DFT results

crystal	space group	system	functional	remark	result
Y<sub>4</sub>Ga<sub>2</sub>O	I4/mmm	neutral Y-on-Ga antisite, vs. pure elements, 35 atoms/cell	LDA	doubtful: it includes the strain energy of another functional's geometry	formation energy 2.83 eV
Fr<sub>2</sub>ZnCdSb<sub>2</sub>	Amm2	-	PBEsol	-	theoretical band gap 0.00 eV